formula	symmetry	theory	result
Ti2TaSi2	P4/mbm	r²SCAN	average QTAIM atomic volume of Ti 10.3 Å3; average QTAIM atomic volume of Ta 18.5 Å3; average QTAIM atomic volume of Si 18.5 Å3
sodium trichloromercurate	Pnma, #62	r2SCAN+rVV10	average QTAIM atomic volume of Na 9.4 Å3; average QTAIM atomic volume of Hg 22.0 Å3; average QTAIM atomic volume of Cl 31.8 Å3
Fe₈TaZrHf₂	P3m1, #156	r²SCAN	average QTAIM atomic volume of Hf 14.3 Å3; average QTAIM atomic volume of Zr 13.6 Å3; average QTAIM atomic volume of Ta 17.1 Å3; average QTAIM atomic volume of Fe 14.2 Å3
V₄CAs₂N	P-3m1, #164	r²SCAN	average QTAIM atomic volume of V 8.8 Å3; average QTAIM atomic volume of C 11.3 Å3; average QTAIM atomic volume of As 19.0 Å3; average QTAIM atomic volume of N 10.4 Å3
Au₆BaSi	R-3m, #166	r²SCAN	average QTAIM atomic volume of Ba 25.5 Å3; average QTAIM atomic volume of Au 23.5 Å3; average QTAIM atomic volume of Si 11.1 Å3
MgCuLaS₃	P2₁/m, #11	r²SCAN	average QTAIM atomic volume of La 20.7 Å3; average QTAIM atomic volume of Cu 12.0 Å3; average QTAIM atomic volume of Mg 5.8 Å3; average QTAIM atomic volume of S 27.7 Å3
Mn2HfSnO6	R3	r2SCAN+U	average QTAIM atomic volume of Mn 10.5 Å3; average QTAIM atomic volume of Hf 10.0 Å3; average QTAIM atomic volume of Sn 9.9 Å3; average QTAIM atomic volume of O 13.1 Å3
AgCaBa	P2₁/c, #14	r²SCAN	average QTAIM atomic volume of Ba 36.3 Å3; average QTAIM atomic volume of Ca 29.4 Å3; average QTAIM atomic volume of Ag 48.6 Å3
Pt₈Mn₂Ti	C2/m, #12	r²SCAN	average QTAIM atomic volume of Ti 8.8 Å3; average QTAIM atomic volume of Mn 10.1 Å3; average QTAIM atomic volume of Pt 17.1 Å3
Ti6RhGa5	Immm	r²SCAN	average QTAIM atomic volume of Ti 11.5 Å3; average QTAIM atomic volume of Rh 21.5 Å3; average QTAIM atomic volume of Ga 18.8 Å3
C₁₄H₁₂O₈SZn	P2/c, #13	r2SCAN+rVV10	average QTAIM atomic volume of Zn 10.4 Å3; average QTAIM atomic volume of H 4.5 Å3; average QTAIM atomic volume of C 10.2 Å3; average QTAIM atomic volume of O 16.3 Å3; average QTAIM atomic volume of S 6.9 Å3
La2IrCu3Sn4	P-4m2	r²SCAN	average QTAIM atomic volume of La 23.2 Å3; average QTAIM atomic volume of Ir 24.9 Å3; average QTAIM atomic volume of Cu 16.9 Å3; average QTAIM atomic volume of Sn 23.7 Å3
W₃ZrRb₂O₁₂	R-3m, #166	r²SCAN	average QTAIM atomic volume of Rb 30.2 Å3; average QTAIM atomic volume of Zr 10.0 Å3; average QTAIM atomic volume of W 8.5 Å3; average QTAIM atomic volume of O 15.4 Å3
Sn₄Zn₂Ca₃	C2/m, #12	r²SCAN	average QTAIM atomic volume of Ca 15.4 Å3; average QTAIM atomic volume of Zn 19.2 Å3; average QTAIM atomic volume of Sn 36.6 Å3
In₂K₂Te₃	C2/m, #12	r2SCAN+rVV10	average QTAIM atomic volume of K 23.1 Å3; average QTAIM atomic volume of In 27.8 Å3; average QTAIM atomic volume of Te 52.9 Å3
In₃Zr₄Hf₄	Immm, #71	r²SCAN	average QTAIM atomic volume of Hf 21.7 Å3; average QTAIM atomic volume of Zr 19.7 Å3; average QTAIM atomic volume of In 26.8 Å3